{"formula": "Na3AsS3", "sg": "P213", "xc": "r2SCAN meta-GGA", "optical permittivity ε_opt": 4.25}
{"formula": "tetragonal YAsS", "sg": "P4/nmm, no. 129", "xc": "r2SCAN meta-GGA", "calculated density [g/cc]": 5.25, "decomposition energy ΔE_d (compound minus competing phases) [meV per atom]": 18, "cohesive energy [eV/atom]": 5.10, "density of states at the Fermi energy [per eV per atom]": 0.07}
{"formula": "CsCl-type RhLu", "xc": "r2SCAN+rVV10", "solar absorption efficiency of a flat surface [%]": 39, "−ε′/ε″ (633 nm)": 0.61, "reflectivity at 633 nm [%]": 58, "visible light transmittance of a film 10 nm thick [%]": 44, "polarization-dependent reflectance difference (633 nm) [points]": 0, "mean interband contribution to Im ε between 800 and 2500 nm": 34.5}
{"formula": "tetragonal AgLaO2", "sg": "I41/amd, no. 141", "xc": "r2SCAN meta-GGA", "conduction-band effective mass [mₑ]": 0.36}
{"formula": "triclinic ScSCNCl2", "sg": "P-1, no. 2", "xc": "r2SCAN+D4", "volume per atom [Å3/atom]": 23.2}
{"formula": "rhombohedral AgRbSb2Te4", "sg": "R-3m, no. 166", "xc": "r2SCAN+rVV10", "calculated density [g/cc]": 6.10, "decomposition energy ΔE_d (compound minus competing phases) [meV per atom]": 25, "cohesive energy [eV/atom]": 2.79}
{"formula": "orthorhombic Bi2S2IBr", "sg": "Pmm2, no. 25", "xc": "HSE06+D3", "computed min. direct gap [eV]": 1.88, "calculated density [g/cc]": 6.14, "decomposition energy ΔE_d (compound minus competing phases) [meV per atom]": 79}
{"formula": "trigonal CoLiS2", "sg": "P-3m1, no. 164", "case": "carriers: holes", "xc": "a model fitted to full electron-phonon transport (PBEsol, on bands fitted to HSE06's)", "peak directionally averaged thermoelectric power factor for holes, predicted by a model fit to full matrix elements [μW/(cm K²)]": 67}
{"formula": "tetragonal CuLiI2", "sg": "I-42d, no. 122", "xc": "r2SCAN meta-GGA", "formation energy per atom [eV/atom]": -0.78}
{"formula": "RbKBr6", "sg": "P2/m", "case": "gap: HSE06, wavelength: 589, thickness: 500", "xc": "an independent-particle absorption spectrum with spin-orbit coupling (r2SCAN, with HSE06's shift)", "computed absorption onset relative to the band gap with spin–orbit coupling [eV]": 0.20, "real part of the complex refractive index at 589 nm including spin-orbit effects": 2.11, "birefringence at 589 nm with SOC": 0.736}
{"formula": "rhombohedral Sn2Cs2O3", "sg": "R-3m, no. 166", "case": "temperature: 300, carriers: holes, doping: 19", "xc": "AMSET in r2SCAN with spin-orbit coupling", "hole mobility at room temperature (AMSET) [cm²/Vs]": 45, "S (AMSET, p = 10¹⁹ cm⁻³, T = 300 K) [uV/K]": 149, "maximum p-type power factor at room temperature from AMSET [μW/(cm K²)]": 3.4}
{"formula": "N-Nb2O5", "sg": "C2/m, no. 12", "xc": "r2SCAN meta-GGA", "computed band gap [eV]": 2.14, "observed": "Nb2O5 (amorphous): band gap 3.4 eV"}